DFT results

formula & space group & case & method & result \\
\hline
Mg2CdZn3O6 & C2 & - & DFT-PBE & mean separation ⟨d⟩ between magnesium and its 4 closest neighbors 1.988 Å; mean separation ⟨d⟩ between cadmium and its 4 closest neighbors 2.200 Å \\
Ba$_{3}$GaN$_{3}$ & - & (0001) thin film, ca. 8 Å thick, in the ordered crystal's own setting, outermost Ga sites occupied by Sc & DFT-PBEsol & calculated band gap 0.38 eV \\
AgCl$_{4}$In & C2/m & - & PET-OMat-S+D3(BJ) (machine-learned potential) & formation energy from the elements -1.13 eV atom⁻¹ \\
2H-niobium(IV) sulfide & - & 2D sheet, 1-layer & DFT (LDA) & work function Φ 6.29 eV \\